Computed values

HSE06 ΔSCF on r2SCAN+rVV10 geometries gives a surface Hf atom (bonded to 6 O, and to N of the adsorbate; 1.7 Å below the adsorbate-free surface's top heavy atom; one of 2 alike) beside the adsorbed product of the step O-Hf(NMe2)3* → O-Hf(NMe2)(NMeCH2)* + HNMe2 (earlier: Hf(NMe2)4 binds at O-H and loses NMe2 as HNMe2) on OH-terminated m-HfO2(-111) (terminal OH: 2.3 nm⁻², bridging OH: 2.3 nm⁻²) (adsorbed at an areal density of 0.76/nm²) (remark: its lab check passed, but had no case like this; the product may have lower forms; less sure for a transition metal in a compound) a Hf 4f7/2 CLS relative to the substrate component of -0.10 eV. HSE06 ΔSCF on r2SCAN+rVV10 geometries gives a Hf atom (in HfI2; bonded to 2 I, and to 2 O of the surface) of the adsorbed product of the step O-H* + O-HfI3* → (O)2HfI2* + HI (earlier: HfI4 binds at O-H and loses I as HI) on OH-terminated amorphous SiO2 (4.1 OH nm⁻²) (adsorbed at an areal density of 0.69/nm²) (remark: not checked against measurements; one small patch, and a learned potential made the glass; the surface is metastable, as it has a lower form; the product may have lower forms; less sure for a transition metal in a compound) a Hf 4f7/2 binding energy shift relative to Hf bonded to 4 I in gas-phase HfI4 of -0.40 eV.